formula & space group & case & method & remark & result \\
\hline
BaSi$_{7}$P$_{10}$ & P1 & - & PET-MAD-S 1.6+D3(BJ) (machine-learned potential) & - & ΔH$_{f}$ -0.37 eV per atom \\
YGa$_{3}$ & Pm$\bar{3}$m & using the YPt$_{3}$ cell parameters & PET-OMAD-S (machine-learned potential) & without LO-TO splitting & highest phonon wavenumber at q = 0 (without LO–TO splitting) 247 1/cm \\
OsPt$_{4}$Ni$_{3}$ & I4/mmm & - & MACE-MPA-0 (machine-learned potential) & without LO-TO splitting & highest phonon wavenumber at q = 0 (without LO–TO splitting) 216 1/cm \\
AlSeF & C2/m & - & DSH & - & theoretical E$_{gap}$ 5.43 eV \\